Computed values

Pb2STe [P4/nmm], at 4.5 GPa / PW91 (remark: doubtful: the gap is so narrow that the bands may be crossed or inverted) / calculated minimum direct band gap: 0.130 eV